Computed values

* diamond cubic Si (Fd-3m), Ga on Si's site next to In on Si's site, charge -1, spin 1/2, about C3v symmetry, nucleus: Si with 4 Si at 2.35 to 2.36 Å, 5.78 Å from the atom with the most spin, mean of 3 alike: DD-PBE0 on HSE06 geometries spin density integrated over the atom's Voronoi cell 0.015 electrons